Calculated properties

At the DFT-r2SCAN level, a Zn atom (bonded to 4 O at 1.92 to 2.01 Å) in a-InGaZnO4 (sample 4, generated by quenching, no defect introduced) (remark: such values missed their lab check; a learned potential made the glass; the sign means little, as η is near 1) shows a ⁶⁷Zn quadrupole coupling constant (C_Q) of -18.4 MHz and an asymmetry parameter of the nuclear quadrupole interaction of 0.96.